First-principles data

Ba<sub>2</sub>IP in #166 was studied in r2SCAN+rVV10, where its shear modulus equals 16.5 GPa and its Young's modulus equals 42 GPa.
the lanthanum rhodium silicide LaRh<sub>5</sub>Si<sub>2</sub> in #71 was studied in r2SCAN, where its shear modulus equals 67 GPa and its Young's modulus equals 179 GPa.
the calcium bismuth chloride Ca<sub>2</sub>BiCl in #166 was studied in r2SCAN+rVV10, where its shear modulus equals 13 GPa and its Young's modulus equals 33 GPa.
Cs2ZrCl6 in Fm-3m was studied in r2SCAN+rVV10, where its shear modulus equals 8 GPa and its Young's modulus equals 21 GPa.
the strontium copper germanide SrCu<sub>2</sub>Ge<sub>2</sub> in #139 was studied in r2SCAN, where its shear modulus equals 48 GPa and its Young's modulus equals 120 GPa.
Within r2SCAN+rVV10, Rb2TiBr6 in Fm-3m is found to have a shear modulus of 9 GPa and a Young's modulus of 23 GPa.